According to r2SCAN+D3(BJ)-ATM, a neutral oxygen vacancy (site 3 of 5) in MgV₄O₁₀ [No. 2] (periodic cell with 30 atoms) has a net μ_spin per cell of 6 μB and a maximum local spin moment of 1.465 μB.
At the HSE06 level, a neutral hydrogen interstitial in Ba₂IrCuO₆ [No. 87] (periodic cell with 30 atoms) (remark: not the ground state) shows a net μ_spin per cell of 11 μB and a maximum local spin moment of 1.377 μB.
At the r²SCAN level, a chromium atom occupying a copper lattice site (site 1 of 2) in kesterite-type Cu₂ZnSnSe₄ (1/8 substitution) shows a net μ_spin per cell of 4.927 μB and a maximum local spin moment of 4.023 μB.
At the HSE06 level, a bromine atom occupying a sulfur lattice site (next to 1 Cu and 3 Ti) in Cu₂CoTi₃S₈ [No. 166] (1/16 substitution) shows a net μ_spin per cell of 2.974 μB and a maximum local spin moment of 2.033 μB.
At the EV93 level, a neutral hydrogen interstitial in CsKPdH₄ [No. 119] (periodic cell with 56 atoms) shows a net μ_spin per cell of 1 μB and a maximum local spin moment of 0.350 μB.
At the LDA level, a bismuth atom occupying a sulfur lattice site (site 3 of 4) in Hf₃PtS₈ [No. 12] (1/24 substitution) (remark: doubtful: the k-mesh, or the interpolation on it, may be too coarse) shows a net μ_spin per cell of 0.333 μB and a maximum local spin moment of 0.056 μB.
According to DD-r2SCANH, a cobalt atom occupying a copper lattice site in Be₂CuGaSe₄ [No. 121] (1/4 substitution) has a net μ_spin per cell of 2 μB and a maximum local spin moment of 1.923 μB.
At the r²SCAN level, Nb substituting for Sn in Cu2ZnSnS4 [I-42m] (1 in 4) shows a net μ_spin per cell of 0.999 μB and a maximum local spin moment of 0.663 μB.
According to rVV10, a chromium atom occupying a silver lattice site in AgNCO [No. 63] (x_Cr = 25%) (remark: doubtful: the moment doesn't fit the electron count, so bands are partly filled on this k-mesh) has a net μ_spin per cell of 3.959 μB and a maximum local spin moment of 3.156 μB.
At the mTASK level, a bismuth atom occupying a mercury lattice site in K₂HgGeI₆ [No. 146] (1/4 substitution) shows a net μ_spin per cell of 1 μB and a maximum local spin moment of 0.377 μB.
At the PBEsol level, an iridium atom occupying a gallium lattice site in InGaZnO₄ [No. 160] (1/4 substitution) shows a net μ_spin per cell of 2.031 μB.
According to MS-B86bl, a lanthanum atom occupying a calcium lattice site (6-fold site) in Ca₄PdO₆ [No. 167] (1/16 substitution) has a net μ_spin per cell of 1 μB and a maximum local spin moment of 0.233 μB.
At the HSE06 level, a phosphorus atom occupying a sulfur lattice site (next to 1 Cr and 2 Sb) in Sb₂CrS₆ [No. 2] (1/24 substitution) shows a net μ_spin per cell of 9.97 μB and a maximum local spin moment of 3.007 μB.
According to mBJ, Ta substituting for Zr in Ba2ZrPdO6 [Fm-3m] (1 in 4) has a net μ_spin per cell of 1 μB and a maximum local spin moment of 0.265 μB.
At the WC level, a neutral cadmium vacancy (next to 4 Te) in Cd₆STe₅ [No. 21] (periodic cell with 24 atoms) (remark: doubtful: the moment doesn't fit the electron count, so bands are partly filled on this k-mesh) shows a net μ_spin per cell of 1.216 μB and a maximum local spin moment of 0.108 μB.
At the BLYP level, a barium atom occupying a potassium lattice site (site 2 of 2) in K₂InBiCl₆ [No. 146] (1/8 substitution) shows a net μ_spin per cell of 1 μB and a maximum local spin moment of 0.369 μB.